First-principles data

Crystal	Space group	System	Method	Remark	Result
diamond cubic Si	Fd-3m	S on Si's site next to Zn on Si's site	HSE06	-	binding energy (positive if they attract) (Fermi level at the valence band's top) 1.73 eV; binding energy (positive if they attract) (Fermi level at mid-gap) 2.55 eV; binding energy (positive if they attract) (Fermi level at the conduction band's bottom) 1.79 eV; binding energy (positive if they attract) (between neutral defects) 3.14 eV
beta-Si3N4	P63/m	Ti on Si's site next to interstitial H	r2SCAN	-	binding energy (positive if they attract) (Ti_Si(0) + H_i(+1) → Ti_Si–H_i(+1)) 0.08 eV; binding energy (positive if they attract) (Ti_Si(-1) + H_i(+1) → Ti_Si–H_i(0)) 0.90 eV; binding energy (positive if they attract) (Ti_Si(0) + H_i(-1) → Ti_Si–H_i(-1)) 0.96 eV; binding energy (positive if they attract) (Ti_Si(-1) + H_i(-1) → Ti_Si–H_i(-2)) -0.01 eV
hexagonal La2O3	-	pair made of F replacing O and a La vacancy defect (FO–VLa)	r2SCAN	the host may rearrange around F_O–v_La(0); F_O–v_La can rearrange into a lower defect; the host may rearrange around v_La(-1)	binding energy (positive if they attract) (F_O(+1) + v_La(-1) → F_O–v_La(0)) 0.46 eV
cassiterite (SnO2)	-	pair made of Zn replacing Sn and Zn replacing Sn (ZnSn–ZnSn)	r2SCAN	-	binding energy (positive if they attract) (Zn_Sn(-2) + Zn_Sn(-1) → Zn_Sn–Zn_Sn(-3)) -0.25 eV